Calculations on the reaction O-H* + SiH2I2 → O-SiHI2* + H2 (first ligand exchange) on a-SiO₂ (4.1 OH/nm²) (1.45 nm² supercell) with transition-state theory on HSE06-D3(BJ)//r2SCAN+rVV10 with a ωB97M-V cluster correction (remark: r2SCAN+rVV10 missed its lab check on barriers; a lower path may exist; one patch of a glass that a learned potential made) yield a log10 of the pseudo-first-order rate constant (s⁻¹) for reaction of a free site with the gas at 1 Torr and 100 °C of -9.2, a log10 of the pseudo-first-order rate constant (s⁻¹) for reaction of a free site with the gas at 1 Torr and 200 °C of -7.4, a log10 of the pseudo-first-order rate constant (s⁻¹) for reaction of a free site with the gas at 1 Torr and 300 °C of -6.2, a log10 of the pseudo-first-order rate constant (s⁻¹) for reaction of a free site with the gas at 1 Torr and 400 °C of -5.3, a log10(k/s⁻¹) from the adsorbed state at 100 °C of -9.1 and a log10(k/s⁻¹) from the adsorbed state at 200 °C of -4.8. With transition-state theory on RPBE//r2SCAN+rVV10, we obtain for the reaction SiH2Cl2(g) → SiH2Cl* + Cl* (dissociative adsorption) at two neighbouring top atoms (bare Si and bare Si) on H-covered Si(111) surface, apart from the reacting sites (1.15 nm² surface cell) (remark: r2SCAN+rVV10 missed its lab check on barriers) a log10 of the gas-surface reaction rate in s⁻¹ per free site at a reactant gas pressure of 1 Torr and 400 °C of -0.7, a log10 of the gas-surface reaction rate in s⁻¹ per free site at a reactant gas pressure of 1 Torr and 600 °C of -0.2, a log10 of the gas-surface reaction rate in s⁻¹ per free site at a reactant gas pressure of 1 Torr and 800 °C of 0.2 and a log10 of the gas-surface reaction rate in s⁻¹ per free site at a reactant gas pressure of 1 Torr and 1000 °C of 0.5. Calculations on the reaction SiH2Cl2(g) → SiHCl2* + H* (dissociative adsorption) at the two atoms of one dimer (bare Si and bare Si) on clean Si(001)-2×1, with one Ge atom just under the site (2.36 nm² cell) with transition-state theory on rev-vdW-DF2//r2SCAN+rVV10 (remark: r2SCAN+rVV10 missed its lab check on barriers) yield a log10 of the gas-surface reaction rate in s⁻¹ per free site at a reactant gas pressure of 1 Torr and 400 °C of 2.0, a log10 of the gas-surface reaction rate in s⁻¹ per free site at a reactant gas pressure of 1 Torr and 600 °C of 1.9, a log10 of the gas-surface reaction rate in s⁻¹ per free site at a reactant gas pressure of 1 Torr and 800 °C of 1.8, a log10 of the gas-surface reaction rate in s⁻¹ per free site at a reactant gas pressure of 1 Torr and 1000 °C of 1.9, a log10(k/s⁻¹) from the adsorbed state at 400 °C of 9.7 and a log10(k/s⁻¹) from the adsorbed state at 600 °C of 10.2.